Task: estimate the HSE06 result for Pt on In's site in InAl3As4 (P-43m) (an ordered alloy).
Answer: distance from the Pt atom to its nearest neighbour, As (charge -2) 2.45 Å, displacement of the Pt atom from the lattice site (charge -2) 0.01 Å, distance from the Pt atom to its nearest neighbour, Al (charge -3) 2.46 Å and displacement of the Pt atom from the lattice site (charge -3) 0.55 Å